First-principles data

When an interstitial Ni atom (Ni_i) in baddeleyite (zirconia) (charge state +2, free-carrier scattering neglected, defect concentration 1 × 10²⁰ cm⁻³, directionally averaged) is calculated with r2SCAN + T-matrix and Boltzmann transport (remark: this method missed its lab check on dopants that give free carriers; the defect's scattering is probably a little low; the host's anharmonic force constants fit less well than usual), the κL (300 K, massless defect, IFC perturbation only) is 9.59 W m⁻¹ K⁻¹.
When C-site Ti (Ti_C) in 3C-silicon carbide (q = +1, S = 1/2, Ti displaced into an interstitial-vacancy-like configuration, defect density 1e20 cm⁻³, without electron-phonon scattering) is calculated with HSE06 (partly with r2SCAN force constants) + T-matrix and Boltzmann transport (remark: the same calculation in r2SCAN missed its lab check on dopants that give free carriers; leaves out scattering by the defect's spin or reorientation; may not be converged in the phonon mesh; from a small supercell, whose images affect the defect strongly), the LTC at room temperature with the defect modelled solely by its mass difference ΔM is 316 W m⁻¹ K⁻¹.
When interstitial Ni in wurtzite AlN in P63mc (charge +1, 1 unpaired electron, no free-carrier scattering, 1e20 defects/cm³, averaged over directions) is calculated with r2SCAN + T-matrix and Boltzmann transport (remark: this method missed its lab check on dopants that give free carriers; the defect's scattering is probably a little low; leaves out scattering by the defect's spin or reorientation), the κL (300 K, massless defect, IFC perturbation only) is 120 W m⁻¹ K⁻¹.
We ran PBEsol (partly with r2SCAN force constants) + T-matrix and Boltzmann transport on Zn-site Mn (Mn_Zn) in B4 zinc oxide (1 × 10^20 defects per cm^3, each with charge +1 and 4 unpaired electrons, no scattering by free carriers, mean over crystal directions) (remark: the same calculation in r2SCAN missed its lab check on dopants that give free carriers; the defect's scattering is probably a little low; leaves out scattering by the defect's spin or reorientation; from a small supercell, whose images affect the defect strongly; sensitive to a small gap between the defect's levels) and found that its LTC at room temperature with the defect modelled solely by changes in interatomic force constants is 34.6 W m⁻¹ K⁻¹.
When In-site Ce (Ce_In) in ZnInGaO4 (indium gallium zinc oxide) in R3m (ordered approximant, 1e20 defects/cc, each with charge +1, excl. free-carrier scattering, directional avg.) is calculated with PBEsol (partly with r2SCAN force constants) + T-matrix and Boltzmann transport (remark: the same calculation in r2SCAN missed its lab check on dopants that give free carriers; the defect's scattering is probably a little low; the real, disordered material conducts heat much less well), the lattice thermal conductivity at room temperature with a boundary scattering length of 20 nm is 5.10 W m⁻¹ K⁻¹, the lattice thermal conductivity at room temperature with a boundary scattering length of 100 nm is 8.94 W m⁻¹ K⁻¹ and the lattice thermal conductivity at room temperature with a boundary scattering length of 1000 nm is 15.0 W m⁻¹ K⁻¹.
When an interstitial Mg atom (Mg_i) in argutite (germanium dioxide) (N_defect = 1e20 cm^-3, charge state +2, free-carrier scattering omitted) is calculated with HSE06 (partly with r2SCAN force constants) + T-matrix and Boltzmann transport (remark: the same calculation in r2SCAN missed its lab check on dopants that give free carriers; the defect's scattering is probably a little low), the κL (⊥ c, 300 K) is 25.7 W m⁻¹ K⁻¹ and the lattice contribution to the thermal conductivity in the c direction at room temperature is 49.8 W m⁻¹ K⁻¹.
We ran HSE06 (partly with r2SCAN force constants) + T-matrix and Boltzmann transport on N-site H (H_N) in c-boron nitride (neutral, H relaxed off-center, defect concentration 1 × 10²⁰ cm⁻³) (remark: the same calculation in r2SCAN missed its lab check; from a small supercell, whose images affect the defect strongly; rough, as a distortion around the defect is nearly unstable) and found that its LTC at room temperature with the defect modelled solely by its mass difference ΔM is 790 W m⁻¹ K⁻¹ and its LTC at room temperature with the defect modelled solely by changes in interatomic force constants is 314 W m⁻¹ K⁻¹.
When O-site S (S_O) in monoclinic gallium oxide (threefold O site, two Ga_oct neighbors, charge +2, off-center S, free-carrier scattering neglected, 1e20 cm⁻³ defects, directional average) is calculated with r2SCAN + T-matrix and Boltzmann transport (remark: this method missed its lab check on dopants that give free carriers; the defect's scattering is probably a little low), the LTC at room temperature with the defect modelled solely by changes in interatomic force constants is 14.8 W m⁻¹ K⁻¹.
We ran r2SCAN + T-matrix and Boltzmann transport on an interstitial Co atom (Co_i) in diamond cubic silicon in Fd-3m (charge state +1, 2 unpaired electrons, free-carrier scattering neglected, defect concentration 1 × 10²⁰ cm⁻³) (remark: this method missed its lab check on dopants that give free carriers; leaves out scattering by the defect's spin or reorientation) and found that its κL (300 K, massless defect, IFC perturbation only) is 143 W m⁻¹ K⁻¹.
When N-site As (As_N) in wurtzite indium nitride (neutral point defects, number density 1·10²⁰ cm⁻³) is calculated with HSE06 (partly with r2SCAN force constants) + T-matrix and Boltzmann transport (remark: the same calculation in r2SCAN missed its lab check), the κL (⊥ c, 300 K) is 61.8 W m⁻¹ K⁻¹ and the lattice contribution to the thermal conductivity in the c direction at room temperature is 65.5 W m⁻¹ K⁻¹.
We ran HSE06 (partly with r2SCAN force constants) + T-matrix and Boltzmann transport on Al-site vanadium in α-alumina in R-3c (neutral charge state, spin moment 2 μB, defect density 1×10²⁰ cm⁻³, orientationally averaged) (remark: the same calculation in r2SCAN missed its lab check; leaves out scattering by the defect's spin or reorientation) and found that its lattice thermal conductivity at room temperature with a boundary scattering length of 20 nm is 12.1 W m⁻¹ K⁻¹, its lattice thermal conductivity at room temperature with a boundary scattering length of 100 nm is 19.9 W m⁻¹ K⁻¹ and its lattice thermal conductivity at room temperature with a boundary scattering length of 1000 nm is 29.2 W m⁻¹ K⁻¹.
When O-site As (As_O) in cassiterite (tin dioxide) (orientationally averaged, 1×10²⁰ cm⁻³ defects in the +5 charge state, As displaced on relaxation into an interstitial–vacancy-like pair, without phonon–carrier scattering) is calculated with r2SCAN + T-matrix and Boltzmann transport (remark: this method missed its lab check on dopants that give free carriers; the defect's scattering is probably a little low; its structure depends on the supercell's size), the LTC at room temperature with the defect modelled solely by changes in interatomic force constants is 20.2 W m⁻¹ K⁻¹.